According to harmonic transition-state theory on r2SCAN+rVV10//rev-vdW-DF2, the ligand-dissociation step Ru(cyclo[C(CHCH3)CHCHCHCH])* ⟶ Ru* + cyclo[C(CHCH3)CHCHCHCH]* at the Ru(10-11) surface (remark: the same calculation in rev-vdW-DF2 missed its lab check on barriers) has a log10 of the rate constant of the forward reaction in s⁻¹ at 200 °C of 10.3, a log10 of the rate constant of the forward reaction in s⁻¹ at 300 °C of 10.7, a log10 of the rate constant of the forward reaction in s⁻¹ at 400 °C of 11.1 and a lg(k_rev/s⁻¹) at 300 °C, site-normalised, unit coverages of 8.1. At the harmonic transition-state theory on optB88-vdW//rev-vdW-DF2 level, the reaction MoOCl4* → MoOCl3* + Cl* on Mo(110) precovered with 5.3 NH per nm² (1.12 nm² cell) (remark: the same calculation in rev-vdW-DF2 missed its lab check on clean surfaces' barriers; the layer rearranges into a higher form than its reference, and a lower one may exist; a pose with a barely broken bond is lower; an adsorbed state may be short-lived; it may split as it lands; no saddle, as the path falls straight to the products; may be too fast, as any rise to the separated fragments isn't counted) shows a log10 of the rate constant of the forward reaction in s⁻¹ at 200 °C of 12.1, a log10 of the rate constant of the forward reaction in s⁻¹ at 300 °C of 12.2 and a log10 of the rate constant of the forward reaction in s⁻¹ at 400 °C of 12.2.